DFT (PBEsol) run on Nb3WMo2 (space group Cmmm), neutral Nb vacancy (next to 6 Mo and 2 Nb), 24-atom cell, from the pure elements finished: defect formation energy = 4.1 eV
DFT (PBEsol) run on tetragonal Ga4N3P (space group No. 121), V_{N}^{0} center (site 2 of 2), 32-atom supercell, referenced to the pure elements finished: defect formation energy = 2.2 eV
optB88-vdW run on tetragonal SrAuF4 (space group No. 140), V_{Sr}^{0} center, 24-atom supercell, referenced to the pure elements (remark: doubtful: it includes the strain energy of another functional's geometry) finished: defect formation energy = 10.1 eV
r2SCAN meta-GGA run on monoclinic ordered Mg0.125Zn0.875S0.125Se0.875 (space group No. 8), Mg_{Zn}^{0} center (site 5 of 5), 32-atom supercell, referenced to the pure elements (remark: doubtful: it includes the strain energy of another functional's geometry) finished: defect formation energy = -1.2 eV